{"compound": "boron nitride", "space_group": "P63mc", "system": "T2 (I3) stacking fault on (0001), repeat distance 50 Å", "method": "TASK on r2SCAN geometries", "remark": "not checked against measurements; a shift away from the gap comes only from the repetition", "calculated band gap reduction [eV]": -0.046, "VBM shift relative to the perfect crystal [eV]": 0.003, "E_CBM − E_CBM(perfect crystal) [eV]": 0.049}
{"compound": "ZnSe", "space_group": "F-43m", "system": "intrinsic stacking fault on (111), under 3% tensile strain along the plane's normal, counting the work against that constant stress, repeated every 47 Å", "method": "r2SCAN", "remark": "not checked against measurements; a shift away from the gap comes only from the repetition", "calculated band gap reduction [eV]": -0.003, "VBM shift relative to the perfect crystal [eV]": 0.004, "E_CBM − E_CBM(perfect crystal) [eV]": 0.007}